When a substitutional hafnium impurity at the aluminum site paired with a nitrogen vacancy (Hf_Al–V_N) in wurtzite AlN (P6₃mc) (charge -1, spin 1/2, about C1 symmetry, nucleus: Al with 3 N at 1.92 to 1.95 Å, 2.76 Å from the atom with the most spin) is calculated with PBEsol on HSE06 geometries, the aluminum-27 nuclear quadrupole coupling eQV_zz/h is -7.77 MHz and the Voronoi spin population of the atom is 0.059 electrons. When a substitutional scandium impurity at the aluminum site (Sc_Al) in corundum (Al₂O₃) (charge +1, spin 1/2, about C1 symmetry, nucleus: Al with 6 O at 1.82 to 1.99 Å, 1.86 Å from the atom with the most spin) is calculated with DD-PBE0 on HSE06 geometries, the aluminum-27 nuclear quadrupole coupling eQV_zz/h is -2.75 MHz and the Voronoi spin population of the atom is -0.010 electrons.